According to DFT (PBEsol), In$_{2}$IrBa in Cmcm (structure optimized with r2SCAN, axes chosen so that b > c > a) has a product of bulk resistivity and electron mean free path for current along a, with constant mean free path of 16.1 ×10⁻¹⁶ Ω m², a (ρ₀λ)_b, constant mean free path of 31.2 ×10⁻¹⁶ Ω m², a ρ₀λ product along c (constant mean free path approximation) of 18.4 ×10⁻¹⁶ Ω m² and a resistivity scaling figure of merit ρλ (constant-λ approximation, from orientation-averaged σ) of 20.2 ×10⁻¹⁶ Ω m².
At the scalar-relativistic r²SCAN level, the La–La pair (neutral atoms, isolated) (lowest-energy state found, ratio of the interatomic potential to the unscreened nuclear repulsion) (remark: not checked against measurements; r2SCAN's free La atom has a configuration that isn't the lowest in CCSD(T)) shows a screening function φ(1.2 Å) of 0.00400, a screening function φ(1.3 Å) of 0.00305, a screening function φ(1.4 Å) of 0.00229, a screening function φ(1.5 Å) of 0.00166, a screening function φ(1.6 Å) of 0.00117 and a screening function φ(1.8 Å) of 0.000538.
According to r²SCAN+rVV10, a slab model of the antipolar orthorhombic Pbca HfO$_{2}$ (100) surface (free-standing, 6 cation layers) (planes indexed using lattice constants 10.0, 5.2, 5.0 Å, after adsorption of 3 H$_{2}$O on each face of the 26 Å² cell) (remark: not checked against measurements) has a ⟨q$_{Bader}$⟩ of cations in cation layer 1 (surface layer = 1, average of both faces) of 2.67 e, a ⟨q$_{Bader}$⟩ of cations in cation layer 2 (surface layer = 1, average of both faces) of 2.66 e and a ⟨q$_{Bader}$⟩ of cations in cation layer 3 (surface layer = 1, average of both faces) of 2.66 e.
At the r²SCAN+rVV10 level, a 4-atom Zn cluster on Ru(0001) (lowest heaped or upright form) (remark: the program warned about an electronic state) shows a minimum Zn-Zn interatomic distance in the cluster of 2.49 Å, a distance to the nearest surface Ru atom of 2.53 Å, an overall charge state of the cluster from Bader charge analysis of 0.49 e, a net spin magnetisation of the cluster by Hirshfeld partitioning of 0.0 Bohr magnetons and a cluster/support interaction energy with the isolated cluster kept at its adsorbed geometry (positive for attraction) of 6.28 eV.